- CaRh2Si (space group No. 194): r²SCAN, harmonic lowest zone-center optical phonon frequency from r2SCAN (imaginary modes shown as negative) 43 cm^-1, r2SCAN wavenumber of the highest optical mode at Γ excluding the non-analytical term 448 cm^-1, lowest wavenumber of the cell-doubling phonons calculated with r2SCAN (negative if imaginary) 28 cm^-1, r²SCAN minimum phonon frequency (negative if imaginary, otherwise set to 0) 0 cm^-1, maximum phonon energy ħω_max (r²SCAN) 448 cm^-1, r2SCAN phonon frequency averaged over all modes 188 cm^-1
- UAu4 (121) surface (space group No. 87): RPBE *OH adsorption energy ΔE from RPBE -1.26 eV
- ScSbS3 (001) surface (space group No. 11): the study of adsorption in HSE06+D4 (starting from r²SCAN+rVV10's structures) H adsorption energy (HSE06+D4) 1.04 eV
- NaMg30AlO32 (space group No. 123): r²SCAN rigidity modulus 134 GPa, Young's modulus (Y) 316 GPa
- CsVN2 (space group No. 227): r²SCAN theoretical density 4.89 g cm⁻³, E_hull (compound itself excluded from the hull) -198 meV/atom, cohesive energy 4.69 eV per atom
- Rh5Pt4 (space group No. 139): r²SCAN average volume per atom 14 Å^3/atom
- Hf2CBi (11-20) surface (space group No. 194): r²SCAN (remark: on (11−20), N next to Hf, H to Bi and Hf) adsorption energy ΔE_ads of NH3 dissociated into neighboring fragments, calculated with r2SCAN -2.26 eV
- Ag2SiSe3 (space group Cmc21): DD-RSH-CAM with spin-orbit coupling computed E_g 1.9 eV